{"compound": "CaLaPt4Sn2", "space_group": "P-6m2", "system": "neutral Ca interstitial, 32-atom cell, from the pure elements", "method": "rMS-RPBEl", "remark": "doubtful: it includes the strain energy of another functional's geometry", "formation energy [eV]": 0.81}